H-covered Si(001)-2×1, reaction CH3(g) + H* → CH4(g) (abstraction by a radical) at a surface Si atom, 2.36 nm² cell by rev-vdW-DF2//r2SCAN+rVV10 (remark: not checked against measurements) → ΔE_ads of the pre-reaction complex (negative when bound) -0.14 eV, E(separated products) − E(separated reactants) -1.30 eV, net energy change for adsorption plus surface reaction, starting from separated reactants and excluding product desorption -1.44 eV, desorption energy of the gas-phase product 0.14 eV
clean Ge(001)-(2×1), reaction SiH2I2(g) → SiH2I* + I* (dissociative adsorption; the two halves go to facing atoms of two dimer rows) at whichever two nearby dimer atoms give the lowest path (bare Ge and bare Ge), 2.56 nm² cell by r2SCAN+rVV10 (remark: not checked against measurements) → adsorption energy of the reactant before it reacts (negative values mean binding) -0.75 eV, overall reaction energy, from the separated reactants to the product -2.02 eV, reaction energy at the most stable site found, from separated reactants to product -2.33 eV